Calculated properties

Within GGA-PBEsol, WReS2Se2 (space group P-6m2) (remark: doubtful: it includes the strain energy of another functional's geometry) is found to have a ΔE$_f$ of -0.5 eV atom⁻¹.
monoclinic SnGe$_3$HfSiAs$_8$ (space group Pm) was studied in PET-OMAD-S (machine-learned potential) (remark: without LO-TO splitting), where its maximum zone-center phonon frequency (no LO-TO splitting) equals 410 cm⁻¹.